- MoSeTe [R3m, rhombohedral], freestanding sheet, layer count 1: LDA theoretical smallest direct gap 1.394 eV
- Si$_{3}$C [P3m1, trigonal]: PET-OMat-S (machine-learned potential) volume 15 Å³/atom
- Cd$_{2}$HF$_{3}$ [Pn$\bar{3}$m, cubic]: PET-MAD-S 1.6 (machine-learned potential) highest zone-centre vibration of the computed cell 768.6 cm⁻¹
- TiZrHfS6 [R3]: r2SCAN+D3(BJ) electron effective mass 0.70 m_e